DFT results

| compound | symmetry | functional | remark | result |
|---|---|---|---|---|
| Nb₂O₅ (001) [C2/c] on a CuInSe₂ (110) [I4̄2d] substrate, coincidence cell 2 | - | r2SCAN+rVV10 with HSE06 band edges | - | valence band offset (film relative to the substrate) -3.20 eV; conduction band offset (film relative to the substrate) 0.166 eV |
| F-43m ScNiSb(110) on Fm-3m Mg2Si(110) | - | r2SCAN+rVV10 with HSE06 band edges | - | valence band offset (film relative to the substrate) 0.435 eV; conduction band offset (film relative to the substrate) 0.257 eV |
| Fm-3m BaF2(111) on R-3m Bi2Te2Se(0001) | - | r2SCAN+rVV10 | - | interface separation energy 0.300 J m-2; shortest distance across the interface 3.48 Å; interface dipole (ID) 0.0527 eV |
| MoS₂ (0001) [R3m] covered by NiSi (001) [Pnma] | - | r2SCAN+rVV10 with HSE06 band edges | this method failed a lab check: a barrier's change between two metals on one substrate | E_c − E_F at the interface 0.423 eV; E_F − E_v at the interface 0.988 eV |
| Sb₂Te₃ (0001) [R3̄m] with a Si (111) [Fd3̄m] overlayer | - | r2SCAN+rVV10 | - | interface separation energy 0.812 J m-2; shortest distance across the interface 2.60 Å; interface dipole (ID) 0.399 eV |
| 1L-GaS/1L-Bi₂Te₃ | - | r2SCAN+rVV10 | - | E_b 12.7 meV/Å²; interlayer spacing 3.56 Å; interfacial dipole shift -0.0479 eV |
| La₂Zr₂O₇ (110) [Fd3̄m] with a BaSe₃ (001) [P4̄2₁m] overlayer | - | r2SCAN+rVV10 | - | interface separation energy 0.346 J m-2; shortest distance across the interface 2.45 Å; interface dipole (ID) 0.993 eV |
| CuCdAlTe₃ | Cm | r²SCAN | - | calculated density 5.44 g/cm³; formation energy ΔE_cp relative to the most competing phases 17 meV/atom; energy of cohesion 3.02 eV/atom |
| Yb on BP(001) | - | r2SCAN with HSE06 band edges | this method failed a lab check: a barrier's change between two contacts on one III–V crystal; this method failed a lab check: a barrier's change between two nitrides or other such compounds on Si or Ge | E_c − E_F at the interface 0.770 eV; E_F − E_v at the interface 1.18 eV |
| Si (100) [Fd3̄m] with a CuScO₂ (112̄0) [P6₃/mmc] overlayer, coincidence cell 3 | - | r2SCAN+rVV10 | - | interface separation energy 1.88 J m-2; shortest distance across the interface 1.69 Å; interface dipole (ID) -2.05 eV |
| Pnnm PtO2(010) on Pnma CaSnO3(001), fit 4 | - | r2SCAN+rVV10 with HSE06 band edges | - | valence band offset (film relative to the substrate) 1.94 eV; conduction band offset (film relative to the substrate) -0.151 eV |
| BaSb₂O₆ (112̄0) [P3̄1m] on a SnO₂ (101) [P4₂/mnm] substrate | - | r2SCAN+rVV10 with HSE06 band edges | - | valence band offset (film relative to the substrate) -1.00 eV; conduction band offset (film relative to the substrate) 1.01 eV |